HSE06 run on trigonal Al2AsS in P-3m1 finished: calculated minimum vertical gap between the valence and conduction bands = 1.55 eV, calculated E_gap with SO coupling = 1.45 eV, theoretical density = 2.83 g/cm3, E_compound − E_competing phases = 96 meV atom⁻¹
HSE06 run on cubic MgAl6As4Se4 in F-43m finished: calculated minimum vertical gap between the valence and conduction bands = 2.15 eV
r2SCAN run on K2BiPaO6 in P4/mmm finished: E_form = -2.3 eV per atom
the study of a defect (r²SCAN+rVV10, against HSE06's band edges, with one trapped carrier's self-interaction removed) run on rhombohedral CaMgAsI in R-3m, Li_Mg finished: formation energy of the defect with the Fermi level at mid-gap, under growth conditions that favour it = 0.11 eV